Computed values

Compound, System, Method, Shortest bond length from Au to the ligand's ring N [Å], Longest bond length from Au to the ligand's ring N [Å], Au–O distance to the aqua ligand [Å]
[Au(C₂H₃N₃)₂(H₂O)₂]³⁺ in aqueous solution, "square planar, singlet, ligand bound by 2 ring N, protonated at ring N ×2; ligand, in any protonation state: 1,2,4-triazole", B3LYP-D4/C-PCM with no outer waters, 1.986, 1.993, 2.045